DFT results

## short-circuited Mo(110)/Hf0.5Zr0.5O2(001)/Mo(110) capacitor with a polar Pca2_1 film, 8 cation planes thick, ordered alloy, bcc Mo strained to fit the film, abrupt single-domain model, polarization counted from cubic fluorite, with 1/2 O removed for each outermost cation at its top interface, polarized toward the top interface
TASK on r²SCAN+rVV10 geometries results
remark: not checked against measurements
out-of-plane electric field Ez inside the film (negative if antiparallel to P): -3.9 MV/cm

## gas-phase dissociative electron attachment e⁻ + ZrF2(NMe2)2 → ZrF2(NMe2) + NMe2⁻
ωB97M-V//ωB97X-D3(BJ) results
remark: not checked against measurements
thermochemical threshold at 0 K: 3.28 eV

## (0001)-oriented AlN with NH2 (θ = 0.75) and NH3 (θ = 0.25) preadsorbed on separate top Al atoms, plus HF adsorbed at an areal density of 4.0 × 10¹⁴ cm⁻², 1.00 nm² cell
HSE06//r²SCAN+rVV10 results
remark: the polar slab has an unscreened field
highest occupied state of the slab's upper half relative to the vacuum level: -5.93 eV

## gas-phase dissociative electron attachment e⁻ + Ga(MeCp) → Ga⁻ + MeCp
PBE0-D3(BJ)//ωB97X-D3(BJ) results
remark: not checked against measurements; an atom's spin-orbit lowering may be too small
thermochemical threshold at 0 K: 3.15 eV

## L12 Al3Lu(111) roughened by 0.5 monolayer of its own atoms on random lattice sites, mean of 2 samples, 120 Å² surface cell
r²SCAN + Boltzmann transport results
remark: this method missed its lab check on pure metals
1 − p, with p the Fuchs specularity parameter (0 for specular reflection): 0.852
slope of film resistivity versus inverse thickness per surface, thick-film limit: 18.70 μΩ cm nm

## the reaction C2H5* → CH3* + CH2* on Hf/N-terminated HfN(100)
r²SCAN+rVV10//rev-vdW-DF2 results
remark: the same calculation in rev-vdW-DF2 missed its lab check; the program warned about an electronic state
activation barrier relative to the adsorbed reactant: 1.89 eV

## wurtzite-structure Al0.75Sc0.25N containing 2.08 at.% magnesium and 2.08 at.% hafnium relative to total cations, stress-free, one quasi-random Al34Sc12HfMgN48 cell, single domain
r²SCAN+rVV10 results
remark: not checked against measurements
piezoelectric coefficient e33: 2.27 C m⁻²
piezoelectric coefficient e31: -0.71 C m⁻²
piezoelectric coefficient e15: -0.28 C m⁻²
e31,f piezoelectric coefficient of a substrate-clamped film: -1.93 C m⁻²

## the reaction SiH2Br2* → SiH2Br* + Br* on Si-terminated Mo3Si(110)
harmonic transition-state theory on r²SCAN+rVV10//rev-vdW-DF2 results
remark: the same calculation in rev-vdW-DF2 missed its lab check on barriers; it probably has a faster way to split
log10(kf/s⁻¹) at 200 °C: 10.3
log10(kf/s⁻¹) at 300 °C: 10.7
log10(kf/s⁻¹) at 400 °C: 10.9
log10 of the reverse reaction rate per site in s⁻¹ at unit coverages and 300 °C: 10.4
log10 of the reactive sticking coefficient at 300 °C: 0.0

## NH2/NH-terminated amorphous Si3N4 (4.3 NH2/nm², 4.3 NH/nm²), reaction AlH3(NMe3) → AlH3* + NMe3 (AlH3(NMe3) = trihydrido(trimethylamine)aluminium), 1.16 nm² cell
r²SCAN+rVV10 results
remark: this method missed its lab check on barriers; its edge-sharing tetrahedra may be unusually reactive; one patch of a glass that a learned potential made; the saddle may be that of another motion; the slab has a lower form
ΔE‡ (from the adsorbed state): 0.44 eV
transition-state energy relative to the separated reactants: -0.66 eV

## a-InGaZnO (In:Ga:Zn = 1:1:2), In atom (bonded to 6 O; 3.68 Å from the defect) at an O vacancy holding one H (charge +1; as H on metal; the missing O was bonded to 1 In, 1 Ga and 2 Zn; nearest metals In at 2.0 Å, Zn at 2.3 Å, Zn at 2.4 Å, Ga at 2.7 Å and Zn at 3.5 Å)
LAK on r²SCAN geometries results
remark: such values missed their lab check, which had only other elements; a learned potential made the glass; includes a lasting rearrangement of the glass
C_Q(¹¹⁵In): 227 MHz

## (2×2)-O/Ru(0001) (0.25 ML, hcp hollow), Cl atom (bonded to Mo, and to Ru of the surface) of intact adsorbed MoOCl4, coverage 0.99 per nm²
r²SCAN on r²SCAN+rVV10 geometries results
remark: at best metastable, as a reacted form is lower
Q_Bader of Cl (ground state): -0.53 e
Bader charge on core-ionised Cl, counting the hole's positive charge: 0.00 e
screening electrons gained by the adsorbate with the core hole (Bader count, which overstates charge transfer): 0.63

## the aqueous cleavage of the Si-N bond of Si(NH2)2F-NHSiH3 (a cluster model of silicon nitride) by H3PO4, 4 further explicit waters, etchant at 1 mol/L, associative path
ωB97M-V/SMD//B3LYP-D4 results
remark: this method missed its lab check
electronic energy of the adduct (third intermediate) referenced to the infinitely separated reactants: -148.2 kJ mol⁻¹
electronic energy ΔE of transition state 4 (H transfer) with respect to the free reactants: -138.7 kJ mol⁻¹
electronic energy of the fourth intermediate (an adduct) with respect to the isolated reactants: -149.0 kJ mol⁻¹
electronic energy of the fifth transition state relative to the separated reactants (2 H transfers): -122.4 kJ/mol
ΔEel(INT5, adduct) vs. separated reactants: -186.0 kJ mol⁻¹
electronic energy of the sixth transition state relative to the separated reactants (Si-N breaks): -145.0 kJ/mol

## a-InGaZnO (In:Ga:Zn = 1:3:6), Ga atom (neighbours O at 1.83, 1.87 and 1.88 Å; nearest metal Ga at 2.90 Å; 4.12 Å from the defect) with the most spin in its sphere at an O vacancy holding one H (charge 0; as H on metal; the missing O was bonded to 1 Ga and 3 Zn; nearest metals Ga at 1.8 Å, Zn at 1.9 Å, Zn at 2.2 Å, Zn at 2.7 Å and Zn at 3.3 Å)
LAK on r²SCAN geometries results
remark: a learned potential made the glass; this form is never the stable one in HSE06
local s spin magnetization inside the PAW sphere: 0.132 electrons
spin-up minus spin-down p occupancy of the atom's PAW sphere: 0.123 electrons
d-projected spin population within the atomic PAW sphere: 0.006 electrons

## Cl2 on a free-standing MoS2 monolayer, coverage 0.72 per nm², intact
RPBE-D3//r²SCAN+rVV10 results
remark: not checked against measurements
electronic adsorption energy ΔE_ads, exothermic negative: -0.24 eV

## hydroxylated m-ZrO2(-111) slab carrying 4.5 bridging OH per nm², reaction [C4H9S]* + Ru(tmm)(CO)3 → [C4H9S]Ru(tmm)(CO)2* + CO (Ru(tmm)(CO)3 = tricarbonyl(trimethylenemethane)ruthenium) at a full inhibitor layer of butanethiol (bound by BuSH + OH* → C4H9S* + H2O; 3.0 per nm²), less one molecule per cell,, 1.33 nm² cell
ωB97M-V//r²SCAN+rVV10 results
remark: not checked against measurements; an unconfirmed saddle
transition-state energy relative to the separated reactants: 0.56 eV
ΔE‡ (from the adsorbed state): 1.62 eV

## *AlH3F → *AlH3 + *F on Al3Ti(110) (Al-terminated)
RPBE//rev-vdW-DF2 results
activation barrier relative to the adsorbed reactant: 0.28 eV